Cd4S2SeTe (space group I-42m) by GGA-PBEsol => calculated E_g 0.60 eV